initially bare TiN(100), then modified (N replaced by O: 11.2 per nm²), recoil ejection of TiO from the surface, kick along the outward normal to the group TiO as a whole with ligands that it shared with its neighbours, which has 4 Ti-O and 3 O-Ti bonds to the surface and whose Ti lies 0.88 Å below the highest atom, 0.71 nm² cell at 0 K
functional: r2SCAN
mean length of its Ti-O bonds to the surface (before the kick): 2.17 Å
mean length of its O-Ti bonds to the surface (before the kick): 2.12 Å
Ti-O bond length within the group (before the kick): 2.06 Å
total Bader charge of the group (before the kick): 0.09 e
Bader charge of the kicked Ti (before the kick): 1.43 e
mean Bader charge of the O bonded to it (before the kick): -1.42 e